1. AlN (P63mc), wurtzite structure, in compression along [2-1-10], other stresses relaxed: DFT-r2SCAN (remark: past the first instability in r2SCAN) shortest Al-N distance (among the unstrained crystal's neighbours, at the highest stress) 1.79 Å, longest Al-N distance (among the unstrained crystal's neighbours, at the highest stress) 1.83 Å